We ran transition-state theory on rev-vdW-DF2 on r2SCAN+rVV10 geometries on one He atom in amorphous SiOₓ with x = 1.5 (modelled as Si44O66) (remark: not checked against measurements; the glass is a bond-switching model; uncertain by an order of magnitude or more; a real film may be far more permeable) and found that its log10 permeability in mol/(m s Pa) at 25 °C (dilute-gas limit, median of 5 cells) is -17.0, its log10 permeability in mol/(m s Pa) at 200 °C (dilute-gas limit, median of 5 cells) is -15.6, its log10 permeability in mol/(m s Pa) at 400 °C (dilute-gas limit, median of 5 cells) is -14.8 and its log10 permeability in mol/(m s Pa) at 900 °C (dilute-gas limit, median of 5 cells) is -14.0. When one Ar atom in WO₃ (amorphous) (at one cell's bottleneck, centred 2.92 Å from the nearest atom of the undisturbed glass, closest contact Ar to O 2.99 Å) is calculated with transition-state theory on r2SCAN+rVV10 (remark: not checked against measurements; a learned potential made the glass; its cells are open ones, with large voids; uncertain by an order of magnitude or more; a real film may be far more permeable), the decimal logarithm of the permeability P (mol m⁻¹ s⁻¹ Pa⁻¹) of that simulation cell in the dilute-gas limit at 200 °C is -12.7 and the decimal logarithm of the permeability P (mol m⁻¹ s⁻¹ Pa⁻¹) of that simulation cell in the dilute-gas limit at 400 °C is -12.9. We ran transition-state theory on r2SCAN+rVV10 on one Kr atom in TiSi₂O₆ (amorphous) (at one cell's bottleneck, in a ring of 3 Ti, 4 Si and 7 O atoms, centred 2.19 Å from the nearest atom of the undisturbed glass, closest contact Kr to O 2.66 Å) (remark: not checked against measurements; a learned potential made the glass; uncertain by an order of magnitude or more; a real film may be far more permeable) and found that its decimal logarithm of the permeability P (mol m⁻¹ s⁻¹ Pa⁻¹) of that simulation cell in the dilute-gas limit at 25 °C is -49.1, its decimal logarithm of the permeability P (mol m⁻¹ s⁻¹ Pa⁻¹) of that simulation cell in the dilute-gas limit at 200 °C is -36.2, its decimal logarithm of the permeability P (mol m⁻¹ s⁻¹ Pa⁻¹) of that simulation cell in the dilute-gas limit at 400 °C is -29.6 and its decimal logarithm of the permeability P (mol m⁻¹ s⁻¹ Pa⁻¹) of that simulation cell in the dilute-gas limit at 900 °C is -23.0. We ran transition-state theory on r2SCAN+rVV10 on one triplet O2 molecule in amorphous ZrO2 (at one cell's bottleneck, centred 1.53 Å from the nearest atom of the undisturbed glass, closest contact O to Zr 2.12 Å) (remark: not checked against measurements; a learned potential made the glass; bonds of the glass change; the search can miss sites where the gas takes an electron or reacts; for the intact gas, which may also react with the glass; the gas reacts beyond the saddle; a lower path may be missing; uncertain by an order of magnitude or more; a real film may be far more permeable) and found that its decimal logarithm of the permeability P (mol m⁻¹ s⁻¹ Pa⁻¹) of that simulation cell in the dilute-gas limit at 25 °C is -87.4, its decimal logarithm of the permeability P (mol m⁻¹ s⁻¹ Pa⁻¹) of that simulation cell in the dilute-gas limit at 200 °C is -60.9 and its decimal logarithm of the permeability P (mol m⁻¹ s⁻¹ Pa⁻¹) of that simulation cell in the dilute-gas limit at 400 °C is -47.4. When one HF molecule in amorphous Si₄₀O₇₀ cell representing SiOₓ at x = 1.75 (at one cell's bottleneck, in a ring of 10 Si and 9 O atoms, centred 1.97 Å from the nearest atom of the undisturbed glass, closest contact H to O 1.49 Å) is calculated with transition-state theory on r2SCAN+rVV10 (remark: not checked against measurements; the glass is a bond-switching model; uncertain by an order of magnitude or more; a real film may be far more permeable), the decimal logarithm of the permeability P (mol m⁻¹ s⁻¹ Pa⁻¹) of that simulation cell in the dilute-gas limit at 200 °C is -16.5, the decimal logarithm of the permeability P (mol m⁻¹ s⁻¹ Pa⁻¹) of that simulation cell in the dilute-gas limit at 400 °C is -16.1 and the decimal logarithm of the permeability P (mol m⁻¹ s⁻¹ Pa⁻¹) of that simulation cell in the dilute-gas limit at 900 °C is -15.6. We ran transition-state theory on r2SCAN+rVV10 on one Kr atom in amorphous ZrSiO4 (at one cell's bottleneck, in a ring of 2 Zr, 4 Si and 6 O atoms, centred 1.66 Å from the nearest atom of the undisturbed glass, closest contact Kr to O 2.57 Å) (remark: not checked against measurements; a learned potential made the glass; bonds of the glass change; uncertain by an order of magnitude or more; a real film may be far more permeable) and found that its decimal logarithm of the permeability P (mol m⁻¹ s⁻¹ Pa⁻¹) of that simulation cell in the dilute-gas limit at 25 °C is -87.0, its decimal logarithm of the permeability P (mol m⁻¹ s⁻¹ Pa⁻¹) of that simulation cell in the dilute-gas limit at 200 °C is -60.1, its decimal logarithm of the permeability P (mol m⁻¹ s⁻¹ Pa⁻¹) of that simulation cell in the dilute-gas limit at 400 °C is -46.5 and its decimal logarithm of the permeability P (mol m⁻¹ s⁻¹ Pa⁻¹) of that simulation cell in the dilute-gas limit at 900 °C is -32.7. We ran transition-state theory on r2SCAN+rVV10 on one triplet O2 molecule in Na₂Si₂O₅ (amorphous) (at one cell's bottleneck, in a ring of 2 Na, 5 Si and 7 O atoms, centred 2.02 Å from the nearest atom of the undisturbed glass, closest contact O to O 2.37 Å) (remark: not checked against measurements; a learned potential made the glass; bonds of the glass change; the search can miss sites where the gas takes an electron or reacts; a lower path may be missing; uncertain by an order of magnitude or more; a real film may be far more permeable) and found that its decimal logarithm of the permeability P (mol m⁻¹ s⁻¹ Pa⁻¹) of that simulation cell in the dilute-gas limit at 25 °C is -42.2, its decimal logarithm of the permeability P (mol m⁻¹ s⁻¹ Pa⁻¹) of that simulation cell in the dilute-gas limit at 200 °C is -32.3 and its decimal logarithm of the permeability P (mol m⁻¹ s⁻¹ Pa⁻¹) of that simulation cell in the dilute-gas limit at 400 °C is -27.2. When one Ne atom in Al₂SiO₅ (amorphous) is calculated with transition-state theory on r2SCAN+rVV10 (remark: not checked against measurements; a learned potential made the glass; uncertain by an order of magnitude or more; a real film may be far more permeable), the log10 permeability in mol/(m s Pa) at 25 °C (dilute-gas limit, median of 5 cells) is -41.6, the log10 permeability in mol/(m s Pa) at 200 °C (dilute-gas limit, median of 5 cells) is -31.4, the log10 permeability in mol/(m s Pa) at 400 °C (dilute-gas limit, median of 5 cells) is -26.2 and the log10 permeability in mol/(m s Pa) at 900 °C (dilute-gas limit, median of 5 cells) is -21.0. When one Cl2 molecule in organosilicate glass (SiCOH) with CH3/Si = 1 (Si₂₂C₂₂O₃₃H₆₆ model) (at one cell's bottleneck, centred 1.09 Å from the nearest atom of the undisturbed glass, closest contact Cl to H 2.66 Å) is calculated with transition-state theory on r2SCAN+rVV10 (remark: not checked against measurements; the glass is a bond-switching model; for the intact gas, which may also react with the glass; a lower path may be missing; uncertain by an order of magnitude or more; a real film may be far more permeable), the decimal logarithm of the permeability P (mol m⁻¹ s⁻¹ Pa⁻¹) of that simulation cell in the dilute-gas limit at 25 °C is -32.9, the decimal logarithm of the permeability P (mol m⁻¹ s⁻¹ Pa⁻¹) of that simulation cell in the dilute-gas limit at 200 °C is -26.5 and the decimal logarithm of the permeability P (mol m⁻¹ s⁻¹ Pa⁻¹) of that simulation cell in the dilute-gas limit at 400 °C is -23.2. When one Kr atom in GeSe₂ (amorphous) (at one cell's bottleneck, in a ring of 10 Ge and 10 Se atoms, centred 2.55 Å from the nearest atom of the undisturbed glass, closest contact Kr to Se 3.10 Å) is calculated with transition-state theory on r2SCAN+rVV10 (remark: not checked against measurements; a learned potential made the glass; uncertain by an order of magnitude or more; a real film may be far more permeable), the decimal logarithm of the permeability P (mol m⁻¹ s⁻¹ Pa⁻¹) of that simulation cell in the dilute-gas limit at 25 °C is -25.8, the decimal logarithm of the permeability P (mol m⁻¹ s⁻¹ Pa⁻¹) of that simulation cell in the dilute-gas limit at 200 °C is -21.5 and the decimal logarithm of the permeability P (mol m⁻¹ s⁻¹ Pa⁻¹) of that simulation cell in the dilute-gas limit at 400 °C is -19.3. When one HF molecule in As₂Se₃ (amorphous) (at one cell's bottleneck, centred 2.06 Å from the nearest atom of the undisturbed glass, closest contact H to Se 2.03 Å) is calculated with transition-state theory on r2SCAN+rVV10 (remark: not checked against measurements; a learned potential made the glass; may hold only below about 10^3 Pa; a lower path may be missing; uncertain by an order of magnitude or more; a real film may be far more permeable), the decimal logarithm of the permeability P (mol m⁻¹ s⁻¹ Pa⁻¹) of that simulation cell in the dilute-gas limit at 25 °C is -20.3. When one Ne atom in Sc₂O₃ (amorphous) is calculated with transition-state theory on rev-vdW-DF2 on r2SCAN+rVV10 geometries (remark: not checked against measurements; a learned potential made the glass; uncertain by an order of magnitude or more; a real film may be far more permeable; in some cells one of the path's saddles is unconfirmed, so the barrier may be too low, or a lower path may be missing, or the gas only turns or shifts at the saddle), the log10 permeability in mol/(m s Pa) at 25 °C (dilute-gas limit, median of 5 cells) is -60.9, the log10 permeability in mol/(m s Pa) at 200 °C (dilute-gas limit, median of 5 cells) is -43.6 and the log10 permeability in mol/(m s Pa) at 400 °C (dilute-gas limit, median of 5 cells) is -34.8. When one triplet O2 molecule in Y₂O₃ (amorphous) (at one cell's bottleneck, centred 1.78 Å from the nearest atom of the undisturbed glass, closest contact O to O 2.12 Å) is calculated with transition-state theory on r2SCAN+rVV10 (remark: not checked against measurements; a learned potential made the glass; bonds of the glass change; the search can miss sites where the gas takes an electron or reacts; for the intact gas, which may also react with the glass; the gas reacts beyond the saddle; the gas is partly an ion, which semilocal DFT favours; some of the gas's spin passes to the glass; a lower path may be missing; the top is approximate, as no saddle converged; uncertain by an order of magnitude or more; a real film may be far more permeable), the decimal logarithm of the permeability P (mol m⁻¹ s⁻¹ Pa⁻¹) of that simulation cell in the dilute-gas limit at 25 °C is -65.6, the decimal logarithm of the permeability P (mol m⁻¹ s⁻¹ Pa⁻¹) of that simulation cell in the dilute-gas limit at 200 °C is -47.2 and the decimal logarithm of the permeability P (mol m⁻¹ s⁻¹ Pa⁻¹) of that simulation cell in the dilute-gas limit at 400 °C is -37.8. When one H2 molecule in amorphous MgAl2O4 is calculated with transition-state theory on PBE0-D3(BJ) on r2SCAN+rVV10 geometries (remark: not checked against measurements; a learned potential made the glass; uncertain by an order of magnitude or more; a real film may be far more permeable; in some cells a lower path may be missing), the log10 permeability in mol/(m s Pa) at 25 °C (dilute-gas limit, median of 5 cells) is -44.9, the log10 permeability in mol/(m s Pa) at 200 °C (dilute-gas limit, median of 5 cells) is -33.3 and the log10 permeability in mol/(m s Pa) at 400 °C (dilute-gas limit, median of 5 cells) is -27.4. When one N2 molecule in Ga₂O₃ (amorphous) is calculated with transition-state theory on rev-vdW-DF2 on r2SCAN+rVV10 geometries (remark: not checked against measurements; a learned potential made the glass; for the intact gas, which may also react with the glass; uncertain by an order of magnitude or more; a real film may be far more permeable; in some cells one of the path's saddles is unconfirmed, so the barrier may be too low, or a lower path may be missing, or the barrier is only a lower bound for its path), the log10 permeability in mol/(m s Pa) at 25 °C (dilute-gas limit, median of 5 cells) is -87.3, the log10 permeability in mol/(m s Pa) at 200 °C (dilute-gas limit, median of 5 cells) is -60.9 and the log10 permeability in mol/(m s Pa) at 400 °C (dilute-gas limit, median of 5 cells) is -47.4. We ran transition-state theory on PBE0-D3(BJ) on r2SCAN+rVV10 geometries on one H2O molecule in LaAlO₃ (amorphous) (remark: not checked against measurements; a learned potential made the glass; for the intact gas, which may also react with the glass; may be too low, as a cell with no path isn't counted; uncertain by an order of magnitude or more; a real film may be far more permeable; in some cells the gas reacts beyond the saddle, or one of the path's saddles is unconfirmed, so the barrier may be too low, or a lower path may be missing) and found that its decadic logarithm of the gas permeability coefficient in mol/(m s Pa), dilute gas at 200 °C, median from a single cell is -33.6 and its decadic logarithm of the gas permeability coefficient in mol/(m s Pa), dilute gas at 400 °C, median from a single cell is -28.6. We ran transition-state theory on r2SCAN on r2SCAN+rVV10 geometries on one H2O molecule in La₂Si₂O₇ (amorphous) (remark: not checked against measurements; a learned potential made the glass; may hold only below about 10^-4 Pa; for the intact gas, which may also react with the glass; uncertain by an order of magnitude or more; a real film may be far more permeable; in some cells what the saddle joins is unconfirmed, or the barrier is only a lower bound for its path, or a lower path may be missing) and found that its log10 permeability in mol/(m s Pa) at 25 °C (dilute-gas limit, median of 5 cells) is -33.7. We ran transition-state theory on r2SCAN+rVV10 on one CO2 molecule in borosilicate glass (BSG) with 4 B atoms per 15 Si atoms (Si₃₀B₈O₇₂ cell) (at one cell's bottleneck, in a ring of 6 Si, 2 B and 8 O atoms, centred 1.98 Å from the nearest atom of the undisturbed glass, closest contact C to O 2.32 Å) (remark: not checked against measurements; the glass is a bond-switching model; may hold only below about 10^4 Pa; uncertain by an order of magnitude or more; a real film may be far more permeable) and found that its decimal logarithm of the permeability P (mol m⁻¹ s⁻¹ Pa⁻¹) of that simulation cell in the dilute-gas limit at 25 °C is -28.9.